When the isolated neutral Cl–Os diatomic system (lowest of the calculated electronic states) is calculated with scalar-relativistic r2SCAN, the highest occupied orbital energy (0.7 Å apart) is -6.17 eV, the highest occupied orbital energy (0.8 Å apart) is -5.26 eV, the highest occupied orbital energy (0.9 Å apart) is -4.52 eV, the highest occupied orbital energy (1 Å apart) is -5.47 eV, the highest occupied orbital energy (1.1 Å apart) is -4.75 eV and the highest occupied orbital energy (1.2 Å apart) is -4.50 eV.
We ran LDA on an anatase TiO2 supercell of 8 formula units with 2 La and 1 W substituting for Ti (most favorable arrangement found, no external stress) (remark: the same calculation in r2SCAN+rVV10 missed its lab check; the rutile cell is partly reconstructed; the anatase cell is probably only metastable; the anatase cell is partly reconstructed; these methods wrongly put other TiO2 phases below rutile) and found that its energy relative to the rutile phase is -127.2 meV per formula unit.
We ran transition-state theory on optB88-vdW//r2SCAN+rVV10 on the reaction O-H* + HfCp(NMe2)3 → O-Hf(C5H5)(NMe2)2* + HNMe2 (HfCp(NMe2)3 = (cyclopentadienyl)tris(dimethylamido)hafnium) at a full inhibitor layer of HCOOH (bound by HCOOH + OH* → CHO2* + H2O; 4.1 per nm²), less one molecule per cell, on a-SiO2 slab with 4.1 surface OH per nm² (10 Pa gas pressure, 1.45 nm² cell) (remark: not checked against measurements; from a constrained structure, not a true saddle; one patch of a glass that a learned potential made; other bonds change too; the slab has a lower form; with estimated vibrations) and found that its log10 of the reverse rate constant in s⁻¹ (250 °C) is 10.0 and its log10 of the reaction probability per collision (250 °C) is 0.0.
When an antipolar Pbca HfO2 (011) slab in vacuum (7 cation layers) (indexing cell: 10.0 × 5.2 × 5.0 Å, adsorbates: none) is calculated with r2SCAN+rVV10 (remark: not checked against measurements), the surface stress along the cell's 7.25 Å edge (positive if tensile) is 5.75 N/m, the surface stress perpendicular to the cell's 7.25 Å edge (positive if tensile) is -0.90 N/m and the magnitude of the shear surface stress along the cell's 7.25 Å edge is 0.01 N/m.
We ran ωB97M-V//ωB97X-D3(BJ) on the reaction BiOF(g) + e⁻ → BiF(g) + O⁻(g) (remark: not checked against measurements) and found that its thermochemical threshold energy at 0 K is 1.99 eV.
When the gas-phase ion-pair formation e⁻ + Ta(NtBu)H3 → TaH3⁻ + NtBu⁺ (rearranged) + e⁻ is calculated with B2GP-PLYP-D3(BJ)//ωB97X-D3(BJ) (remark: not checked against measurements), the thermochemical threshold energy at 0 K is 12.24 eV.
When CHC_ads on rhodium (111) is calculated with rev-vdW-DF2, the net Bader charge on the adsorbate is -0.52 e, the work function change on adsorption (one adsorbate per 1.01 nm²) is -0.22 eV and the highest harmonic wavenumber of the adsorbate is 3045 cm-1.
When the etch step (*N)SiF3 + FNO(g) → *N(NO) + SiF4(g) (FNO breaking the last Si-N back bond; once the site has reacted with 2 HF) on amorphous Si3N4 surface bearing 4.3 fluorine atoms and 4.3 NH groups per square nanometer (reacting Si initially has nearest neighbors F at 1.57, 1.58 and 1.58 Å and N at 1.67 Å and loses its bond to the one at 1.67 Å, 1.16 nm² cell) is calculated with transition-state theory on RPBE//r2SCAN+rVV10 (remark: r2SCAN+rVV10 missed its lab check on barriers; a lower path may exist; its edge-sharing tetrahedra may be unusually reactive; one patch of a glass that a learned potential made; one site of one small amorphous model; the surface is metastable, as it has a lower form), the log10 of the rate of crossing the barrier in s⁻¹ (from the gas at 1 Torr, per free site, 25 °C) is -12.7, the log10 of the rate of crossing the barrier in s⁻¹ (from the gas at 1 Torr, per free site, 250 °C) is -6.9 and the log10 of the rate of crossing the barrier in s⁻¹ (from the gas at 1 Torr, per free site, 600 °C) is -3.7.